Simulation summary

[MACE-MPA-0 (machine-learned potential)] NiAuSnSb [P3m1], Cd substituting for Sn, 1 in 9: energy of substitution = 0.3 eV
[PET-OMat-S+D3(BJ) (machine-learned potential)] ScSb3S6 [P21/m], In substituting for Sc, 1 in 4: energy of substitution = 4.0 eV
[r²SCAN+D3(BJ)-ATM] Ti4InC2P [No. 187], Ta atom occupying a Ti lattice site (Ta_Ti) (site 2 of 2), 1 in 16: energy of substitution = 0.3 eV
[SCAN] Rb2KCoH6 [No. 225], Sr atom occupying a Rb lattice site (Sr_Rb), 1 in 8 (remark: doubtful: it includes the strain energy of another functional's geometry): energy of substitution = 0.2 eV
[HSE06] LaAg5 [No. 191], Pt atom occupying an Ag lattice site (Pt_Ag) (6-fold site), 1 in 30 (remark: doubtful): energy of substitution = -1.2 eV
[MS0] Fe2TlS2 [No. 139], Co atom occupying a Fe lattice site (Co_Fe), 1 in 10 (remark: doubtful: it includes the strain energy of another functional's geometry): energy of substitution = -0.1 eV
[r²SCAN+rVV10] ordered Ta0.5Nb0.5As0.5P0.5 [No. 7], Ti atom occupying a Ta lattice site (Ti_Ta) (site 1 of 2), 1 in 8 (remark: doubtful): energy of substitution = -0.5 eV
[HSE06] Sc3Ni7P4 [No. 12], Mn atom occupying a Ni lattice site (Mn_Ni) (site 2 of 4), 1 in 14 (remark: doubtful: the cells may be in different spin or electronic states, so their differences needn't come from the stated change): energy of substitution = -0.1 eV
[MACE-MPA-0 (machine-learned potential)] Sb2AsSe2 [No. 12], Sn atom occupying a Sb lattice site (Sn_Sb) (3-fold site), 1 in 12 (remark: doubtful: it includes the strain energy of another functional's geometry): energy of substitution = -0.1 eV
[MACE-MPA-0 (machine-learned potential)] V2CS [No. 194], Cr atom occupying a vanadium lattice site (Cr_V), 1 in 16: energy of substitution = 0.9 eV
[r2SCAN] MgLa2YO [No. 123], N atom occupying an O lattice site (N_O), 1 in 6: energy of substitution = 2.7 eV
[r2SCAN] Bi2Si3O9 [No. 176], Li atom occupying a Bi lattice site (Li_Bi), 1 in 4: energy of substitution = 2.7 eV